| formula | space group | case | functional | remark | result |
|---|---|---|---|---|---|
| HfZrMoRh | F-43m | - | r²SCAN | - | lattice constant a 6.558 Å |
| HfZrIr$_6$B | F-43m | - | WC | doubtful: it includes the strain energy of another functional's geometry | energy of mixing from Zr2Ir6B and Hf2Ir6B in the Fm-3m structure 0.371 meV/atom |
| EuVO$_4$ | I4$_1$/a | - | MS1 | - | largest spin moment on one atom 5.057 μB |
| CaFeSn3 | I4mm | - | PBEsol | without LO-TO splitting | highest zone-center phonon 274 cm-1 |
| SrNi$_2$In$_2$ | - | thin (001)-oriented layer, about 10 Å thick (on the ordered crystal's own axes) | PBEsol | - | density of states within about 0.2 eV of the Fermi level 0.749 states/eV per atom |
| Nb$_4$NiPt | P4mm | - | PBEsol | - | transverse speed of sound in a polycrystal 2.314 km/s; elastic Debye temperature 308.2 K |
| CdHgZnSe$_3$ | Cm | (010) face, 4.2 Å film | PBEsol | - | ionization potential 5.6 eV |
| Al$_6$As$_5$Sb | C222 | neutral native aluminum interstitial, 24-atom cell | HSE06 | - | calculated widest gap near the Fermi level 0.366 eV; calculated gap between filled and empty levels 0.000 eV |